Computed values

Copper incorporated on the silicon sublattice (Cu(Si)) in Fe3Si (#225) (25% Cu substitution) was studied in DFT (r2SCAN), where its N(E) within ~0.4 eV of EF equals 0.726 states/eV per atom, its spin polarisation near the Fermi level equals -43.43 %, its total spin magnetic moment of the cell equals 27.03 μB and its largest atomic spin magnetic moment equals 2.542 μB.